DFT results

Task: estimate the HSE06 on r²SCAN geometries result for an O atom (bonded to 2 In and 1 Zn; 2.91 Å from the defect) at an O vacancy holding two H (charge +2; as one H on metal and a hydroxyl; the missing O was bonded to 3 In and 1 Zn; nearest metals In at 2.0 Å, In at 2.3 Å, In at 2.4 Å, Zn at 2.4 Å and Zn at 3.0 Å) in non-crystalline InGaZnO4 (remark: such values missed their lab check; a learned potential made the glass).
Answer: quadrupole coupling C_Q of ¹⁷O 5.36 MHz

Task: estimate the RPBE result for C49 zirconium disilicide (remark: not checked against measurements).
Answer: ballistic conductance per area (across the (001) plane) 0.375 ×10¹⁵ S/m², ballistic conductance per area (across the (100) plane) 0.331 ×10¹⁵ S/m², ballistic conductance per area (across the (010) plane) 0.209 ×10¹⁵ S/m², ballistic conductance per area (across the (110) plane) 0.327 ×10¹⁵ S/m², ballistic conductance per area (across the (101) plane) 0.346 ×10¹⁵ S/m² and ballistic conductance per area (across the (011) plane) 0.369 ×10¹⁵ S/m²

Task: estimate the r²SCAN+rVV10//rev-vdW-DF2 result for the reaction Ti(N(CH3)2)2Cl* → Ti(N(CH3)2)Cl* + N(CH3)2* on Al-terminated γ-TiAl(110) (remark: this method puts whole depositions too far uphill; the energy of spin polarization is rev-vdW-DF2's; the slab's lower magnetic state isn't used).
Answer: reaction energy (each species adsorbed separately) 0.32 eV

Q: What does one-shot HSE06 on r²SCAN+rVV10 orbitals and geometries give for a free-standing slab model of the anatase (I41/amd) TiO2 (001) surface containing 6 cation layers (2×2 cell, with 3 × (O replaced by 2 F) on each face per 57 Å² cell) (remark: this method missed its lab check; the k-mesh can miss a band edge)?
A: The ionisation energy (from the bulk band edge, mean of both faces) is 9.67 eV.